When the In-Li pair (In<sub>Ga</sub>–Li<sub>Ga</sub>) in wurtzite gallium nitride (space group P6<sub>3</sub>mc) (charge -1, spin 1/2, about Cs symmetry, nucleus: Ga with 4 N at 1.88 to 1.97 Å, 3.85 Å from the atom with the most spin, mean of 2 alike) is calculated with r²SCAN on HSE06 geometries (remark: the isotropic part lacks core polarization; in a test radical the isotropic part was over 25% off the all-electron value), the isotropic ⁶⁹Ga hyperfine coupling a is -14.9 MHz and the axial ⁶⁹Ga hyperfine coupling b (A∥ = a + 2b) is 0.38 MHz.